First-principles data

SrSnS2 (strontium tin sulfide) (space group P2_1/m, monoclinic); optB86b-vdW (remark: doubtful: it includes the strain energy of another functional's geometry); heat of formation: -1.46 eV/atom
TiPt2Ga (space group Pmmn), neutral Ti-on-Pt antisite, 32-atom cell; r2SCAN; DOS within ~0.4 eV of EF: 0.565 states/eV per atom